PBEsol ΔSCF on HSE06 geometries predicts that a Ga atom (bonded to 3 N at 1.90 Å; 2.1 Å from the defect's centre; 0.9 Å into the GaN from the interface at the Ga face (0001) of GaN) at an N vacancy with added H (charge +2; 1.4 Å into the GaN from the interface at the Ga face (0001) of GaN) in a stack of Al0.25Ga0.75N/GaN(0001) with the Al0.25Ga0.75N coherently strained to the substrate (remark: atoms' shifts narrowly missed their lab check; one small model of the interface; the alloy is an ordered stand-in; the passivant doesn't stay bonded at the defect) has a Ga 2p core-level shift relative to the mean binding energy inside defect-free GaN of 1.27 eV, a ΔE_init(Ga 2p) relative to the mean binding energy inside defect-free GaN of 1.46 eV and a Ga 2p final-state shift vs. the average peak position in the interior of the pristine GaN of -0.19 eV.
TASK on r²SCAN+rVV10 geometries gives a parallel-plate capacitor of wurtzite-type Al0.67Sc0.33N(0001) with both Mo(110) plates grounded (8 cation planes thick, ordered alloy with zigzag chains of the rarer cation, bcc Mo strained to fit the film, abrupt single-domain model, with Al in place of all the outermost cations at its top interface, at the bottom electrode) (remark: the same calculation in r2SCAN+rVV10 missed its lab check; includes any change in the interface's bonding) a change in electron Schottky barrier height on polarization reversal (P away from minus toward the electrode) of -0.55 eV.
HSE06 hybrid DFT predicts that interstitial hydrogen near the interface between amorphous HfO2 and the underlying amorphous SiO2 (0.1 Å into the amorphous HfO2 from interface 1, bonded to 1 O at charge +1, bonded to 1 Si at charge -1) (remark: one site in one model; the H stays a proton, with its electrons on the stack's own atoms) has a total spin magnetic moment (q = 0) of 1 Bohr magnetons, a minimum bond length at the H atom (H–O bond), charge state 0 of 0.995 Å, a Q(H) from IAO analysis, charge state 0 of 0.38 e and a maximum on-site spin moment from Hirshfeld partitioning, on Hf, charge state 0 of 0.30 Bohr magnetons.
HSE06 hybrid DFT gives Fe incorporated on the Ga sublattice neighboring Zn incorporated on the Ga sublattice in β-Ga2O3 (charge 0, spin 2, on the Ga site with 4 O at a mean 1.84 Å and the Ga site with 6 O at a mean 2.00 Å, about C1 symmetry, nucleus: Zn with 4 O at 1.90 to 2.03 Å, part of the defect, 3.37 Å from the atom with the most spin) (remark: the isotropic part lacks core polarization) an isotropic part of the zinc-67 hyperfine coupling of 1.55 MHz and a ⁶⁷Zn anisotropic hyperfine constant b (A∥ = a + 2b) of 0.25 MHz.